DFT results

Formula  Symmetry  System  Functional  Remark  Result  measured
Sr$_2$Ag$_2$SeTeF$_2$  P4mm, No. 99  -  PBEsol  doubtful  mean clamped-ion dielectric constant 6.296; directionally averaged long-wavelength refractive index 2.509  -
RuCu5  Cmmm  -  r2SCAN  -  ΔE$_f$ 0.19 eV atom⁻¹  -
NaSbSe$_2$  R-3m, No. 166  -  r2SCAN  without LO-TO splitting  ω$_{max}$(Γ) 193 cm⁻¹  -
BaSrPb$_4$Te$_6$  C2/m, No. 12  -3.6% [010] uniaxial strain  r2SCAN  doubtful: the k-points may have missed a band edge, or a crossing of bands  calculated band gap 1.63 eV  -
FePt$_2$Ni  P4/mmm, No. 123  ε$_{biax}$ = -0.5% in the (001) plane  LDA  -  volume 12.8 Å^3/atom  -
V$_2$MoCr  F-43m, No. 216  ε$_{biax}$ = -1.5% in the (001) plane  PET-OMat-S (machine-learned potential)  -  lowest ω$_{opt}$(Γ) (< 0 if imaginary) 227.7 cm⁻¹  -
Zr2Au3  P4/nmm  -  MACE-MPA-0 (machine-learned potential)  -  ΔE$_f$ -0.53 eV atom⁻¹  -
Sr4PtAu  P-1  -  PBEsol  -  volume 39.0 Å^3/atom  -
Nb$_5$In  P4/mmm, No. 123  ε$_{biax}$ = +1.2% in the (001) plane  r2SCAN  without LO-TO splitting  ω$_{max}$(Γ) 222 cm⁻¹  -
NiAgAl  Cmcm, No. 63  fixed NiCuAl cell  r2SCAN  -  lowest ω$_{opt}$(Γ) (< 0 if imaginary) 50.99 cm⁻¹  -
BiSbS$_2$Te  P2/m, No. 10  -  rVV10  -  ΔE$_f$ -0.28 eV atom⁻¹  -
ordered Mg$_{0.5}$Zn$_{0.5}$S  I-42d, No. 122  -  DD-r2SCANH  -  calculated band gap 4.78 eV  -
In$_2$SbSe  P4/mmm, No. 123  fixed In$_2$SbTe cell  PET-OMAD-S (machine-learned potential)  without LO-TO splitting  ω$_{max}$(Γ) 128 cm⁻¹  -
AlB$_2$P$_3$  P3m1, No. 156  -  LDA (VWN)  doubtful: the gap is so narrow that the bands may be crossed or inverted  calculated lowest direct band-gap energy E$_{dir}$ 1.398 eV  -
CsZnAs  P-6m2, No. 187  -  r2SCANh  -  calculated band gap 1.23 eV  -
LaNiO$_4$  P-1, No. 2  -2% [001] uniaxial strain  HISS  doubtful  calculated band gap 3.23 eV  -
ScNiCoIn  F-43m, No. 216  -  WC  -  density of states N(E) averaged over approximately E$_F$ ± 0.2 eV 0.605 states/eV per atom; ⟨v$_F$⟩ 3.716 10⁵ m/s; spin polarization around the Fermi energy -1.39 %; max. atomic spin moment m$_s$ 0.768 μB  -
Co2NiGe2  R3m  at 8 GPa  AM05  -  density of states N(E) averaged over approximately E$_F$ ± 0.2 eV 0.485 states/eV per atom  -
Hf$_2$P$_2$Se  P-3m1, No. 164  -  PBEsol  -  calculated lowest direct band-gap energy E$_{dir}$ 0.784 eV  -
KGaSnS$_4$  I-4, No. 82  ε$_{biax}$ = +0.75% in the (001) plane  rev-vdW-DF2  -  calculated lowest direct band-gap energy E$_{dir}$ 2.243 eV  unstrained KGaSnS4 (cubic, Pa-3): band gap = 2.1 eV
Rh$_3$Sn  I4/mmm, No. 139  -  vdW-DF3-opt2  doubtful: it includes the strain energy of another functional's geometry  ΔE relative to P63/mmc 3.56 meV/atom  -
NaRa$_2$O$_6$Cl  Fm-3m, No. 225  -  PBEsol  -  bulk modulus B 90 GPa  -
SrEuIr$_4$Ge$_4$  Cmmm, No. 65  -  r2SCAN  -  mixing enthalpy with respect to I4/mmm EuIr$_2$Ge$_2$ and I4/mmm SrIr$_2$Ge$_2$ 3.050 meV/atom; Poisson's ratio (Hill) 0.226; polycrystalline longitudinal sound velocity 4.339 km s⁻¹; polycrystalline transverse sound velocity 2.582 km s⁻¹; θ$_D$ from the mean sound velocity 320.8 K  -
Rb$_2$ZnO$_2$  Ibam, No. 72  -  SevenNet-0 (machine-learned potential)  -  bulk modulus B 31 GPa  -
Pt$_2$RhZn  Pmm2, No. 25  -  rSCAN  doubtful: it includes the strain energy of another functional's geometry  ΔE$_f$ -0.23 eV atom⁻¹  -
Gd$_2$Co$_2$Si$_3$Ge$_3$  C2, No. 5  -  r2SCAN  -  bulk modulus B 117 GPa  -
ordered Al$_{0.5}$In$_{0.5}$Se  Cm, No. 8  -  r2SCAN  -  volume 23.3 Å^3/atom  -
AuBa2N  R3m  -  HSE06  -  calculated lowest direct band-gap energy E$_{dir}$ 1.415 eV  -
TiCuPt  P6$_3$/mmc, No. 194  -  r2SCAN+rVV10  -  density of states N(E) averaged over approximately E$_F$ ± 0.2 eV 0.714 states/eV per atom  -
Ta$_2$W$_2$CN$_3$  Pmm2, No. 25  -  PBEsol  -  density of states N(E) averaged over approximately E$_F$ ± 0.2 eV 0.305 states/eV per atom; VRH shear modulus G 228.2 GPa; polycrystalline Young's modulus (Hill) 569.6 GPa; Poisson's ratio (Hill) 0.248; polycrystalline longitudinal sound velocity 6.589 km s⁻¹; polycrystalline transverse sound velocity 3.815 km s⁻¹  -
TiMoN  Imma, No. 74  -  WC  -  ΔE$_f$ -1.10 eV atom⁻¹  -
ZnGa$_2$STe$_2$Se  P1, No. 1  -  rev-vdW-DF2  -  volume 27.1 Å^3/atom  -